DD-PBE0 on HSE06 geometries predicts that Mg at the Ga position in monoclinic gallium oxide (charge 0, spin 1/2, on the Ga site with 6 O at a mean 2.00 Å, about C1 symmetry, nucleus: Ga with 6 O at 1.93 to 2.09 Å, 2.09 Å from the atom with the most spin) (remark: the isotropic part lacks core polarization) has an isotropic hyperfine parameter a(⁶⁹Ga) of -39.8 MHz and a ⁶⁹Ga anisotropic hyperfine parameter b (A∥ = a + 2b) of 0.33 MHz.
DD-PBE0 gives fluorine interstitial defect in a-Ga-Zn-O, Ga/Zn = 2/1 (fluoride site at q = -1, F–Ga bond lengths 1.98 and 2.04 Å, Fermi level at the CBM, referenced to ½F₂) (remark: a learned potential made the glass; not checked against measurements; one site in one model) a formation energy of the defect in the -1 charge state of -3.90 eV.
optB88-vdW//rev-vdW-DF2 gives CH₃NC(CH₃)NCH₂ on Ir(111) (remark: the same calculation in rev-vdW-DF2 missed its lab check) an energy of adsorption (negative = exothermic) of -3.23 eV and a formation energy relative to CH₄(g), NH₃(g) and H₂(g) of 2.80 eV.
optB88-vdW//r2SCAN+rVV10 gives tricarbonyl(2,3-dimethylbutadiene)ruthenium adsorbed on a full inhibitor layer of aniline (bound by aniline → C6H6N* + ½ H2; 1.9 per nm²) on bare Ru(0001) (1.57 nm² cell) (remark: not checked against measurements; it binds more strongly between the inhibitors) a non-dissociative adsorption energy (negative if bound) of -0.94 eV.
scalar-relativistic r2SCAN gives the isolated neutral Al–V diatomic system (lowest-energy electronic state found) a HOMO eigenvalue at an interatomic distance of 1 Å of -3.14 eV, a HOMO eigenvalue at an interatomic distance of 1.1 Å of -3.19 eV, a HOMO eigenvalue at an interatomic distance of 1.2 Å of -2.87 eV, a HOMO eigenvalue at an interatomic distance of 1.3 Å of -3.46 eV, a HOMO eigenvalue at an interatomic distance of 1.4 Å of -3.50 eV and a HOMO eigenvalue at an interatomic distance of 1.5 Å of -3.65 eV.
DD-PBE0 on HSE06 geometries gives substitutional Sn next to interstitial H in c-silicon (charge 0, spin 1/2, about C3v symmetry, nucleus: Si with 1 H at 1.56 Å, 3 Si at 2.34 to 2.35 Å and 1 Sn at 2.83 Å, 2.83 Å from the atom with the most spin) (remark: this charge is never the stable one; sensitive to the k-mesh; the isotropic part lacks core polarization) an isotropic ²⁹Si hyperfine parameter A_iso of -6.97 MHz and an axial component b of the ²⁹Si hyperfine tensor (A∥ = a + 2b) of 0.25 MHz.
PBEsol + Landauer transport predicts that a junction of two C11b MoSi₂(110) leads separated by 7 atomic planes of N-terminated NaCl-type TiN(111) (bottom-to-top order, 3:7:3 commensurate interface supercell (surface cells per layer), max. strain 0.8%, layer-to-layer twist of close-packed rows 19°, then 19°) (remark: the same calculation in r2SCAN missed its lab check on sharp joins of pure metals; an idealized interface; sensitive to the cell, as the crystal has few channels) has an area-specific resistance of 11.4 fΩ m², a ⟨R⟩, average electron reflection probability of 58.1 % and a conductance per area from the Landauer formula of 0.05108 ×10¹⁵ S/m².
BEEF-vdW on rescaled rev-vdW-DF2 geometries predicts that one antimony atom incorporated on the nickel sublattice of NiSi at 0.3 Å below the Ni/Si-terminated (111) face (shortest axis b, longest axis c, antimony relaxes out of the lattice site) (remark: the same calculation in rev-vdW-DF2 missed its lab check on pure metals; reference state: metastable, as a structure with a displaced host atom lies over 1 eV lower) has a segregation energy ΔE_seg referenced to a like site 4.0 Å beneath the surface (negative values favour this site) of -3.73 eV.
r2SCAN+rVV10 predicts that polar orthorhombic ZrO₂ (space group 29) with cation-site Cr at 6.25% and compensating O vacancies on 1.56% of the O sublattice (no applied stress, random alloy modelled by one Zr₃₀Cr₂O₆₃ SQS, single-domain, axis convention: 1 the longest axis, 3 parallel to P on the fluorite-referenced branch) (remark: not checked against measurements) has a piezoelectric strain coefficient d33 of -3.4 pm/V, a piezoelectric strain coefficient d31 of -1.7 pm/V, a piezoelectric strain coefficient d32 of -2.5 pm/V, a piezoelectric strain coefficient d15 of -2.5 pm/V, a piezoelectric strain coefficient d24 of 7.6 pm/V and a d33,f with in-plane substrate clamping, along c of -4.76 pm/V.
rev-vdW-DF2//r2SCAN+rVV10 predicts that tricarbonyl(2,3-dimethylbutadiene)ruthenium adsorbed on a full inhibitor layer of ethanol (bound by EtOH → C2H5O* + ½ H2; 4.7 per nm²), less one molecule per cell, on bare Cu(111) (1.48 nm² cell) (remark: not checked against measurements) has a non-dissociative adsorption energy (negative if bound) of -0.54 eV.
transition-state theory on rev-vdW-DF2//r2SCAN+rVV10 gives MoCl5 adsorbed on a full inhibitor layer of trimethoxy(propyl)silane (bound by Si(nPr)(OMe)3 → SiC5H13O2* + CH2O* + ½ H2; 2.0 per nm²) on clean Mo(110) surface (slab cell with a surface area of 1.54 nm²) (remark: not checked against measurements; the adsorbed precursor is ionized, so this holds only at about one per cell; with estimated vibrations) an Ea(molecular desorption, 400 °C) in the Arrhenius rate law of 1.63 eV, a log10 of the molecular desorption rate constant in s⁻¹ at 250 °C of 1.1, a log10 of the molecular desorption rate constant in s⁻¹ at 400 °C of 4.7 and a log10 of the molecular desorption rate constant in s⁻¹ at 550 °C of 6.9.
DFT-PBEsol gives wurtzite AlN with Sc on 8.33% of the cation sites ((0001) film at -3% biaxial strain, one quasi-random Al44Sc4N48 cell) (remark: the same calculation in r2SCAN+rVV10 missed its lab check) a kt^2 of 3.8 %.
DFT-HSE06 predicts that an O vacancy defect next to an O vacancy defect in ferroelectric orthorhombic hafnium oxide (charge -1, spin 1/2, on the O site with 4 Hf at a mean 2.18 Å and the O site with 4 Hf at a mean 2.18 Å, about C1 symmetry, nucleus: Hf with 6 O at 2.09 to 2.33 Å, 3.39 Å from the atom with the most spin) (remark: hardly checked against measurements for such a metal; this charge is never the stable one; the electron may be partly the host's own; the orbital term is left out, and may be large; the isotropic part lacks core polarization) has a ¹⁷⁷Hf isotropic hyperfine parameter a_iso of -16.9 MHz and a dipolar ¹⁷⁷Hf hyperfine coupling constant T (A∥ = a_iso + 2T) of -1.65 MHz.
DFT-PBEsol predicts that vacancy-compensated Er-doped ZrO₂ in the antipolar Pbca structure, 6.25% Er on cation sites, 1.56% V_O on O sites (zero pressure, one Zr₃₀Er₂O₆₃ SQS) (remark: not checked against measurements) has a pseudocubic lattice parameter, shortest axis of 5.037 Å, an intermediate pseudocubic lattice parameter of 5.099 Å and a pseudocubic long-axis length of 5.258 Å.
DFT-HSE06 gives P on Te's site in trigonal Te (P3121) (with the pure elements as reservoirs) (remark: an unsure finite-size correction; not checked against measurements) an E_form (EF at midgap) of 0.75 eV, a most stable charge state with the Fermi level at midgap of -1 e and a defect formation energy at the valence band maximum (q = -1) of 1.11 eV.
transition-state theory on optB88-vdW//r2SCAN+rVV10 gives the reaction [C2H3O2]* + MoOCl4 → Cl* + [C2H3O2]MoOCl3* at a full inhibitor layer of acetic acid (bound by AcOH + OH* → C2H3O2* + H2O; 5.4 per nm²), less one molecule per cell, on a-Al₂O₃ slab with 7.2 surface OH per nm² (at a gas pressure of 10 Pa, in a 1.11 nm² simulation cell) (remark: not checked against measurements; one patch of a glass that a learned potential made; the product can fall back, so it assumes a further step that takes 1 s; the reference layer relaxed to a lower form; the slab has a lower form; with estimated vibrations) a log10 of the net turnover frequency in s⁻¹ at 250 °C, neglecting competing reactions of -11.5, a log10 of the net turnover frequency in s⁻¹ at 400 °C, neglecting competing reactions of -11.8 and a log10 of the net turnover frequency in s⁻¹ at 550 °C, neglecting competing reactions of -12.0.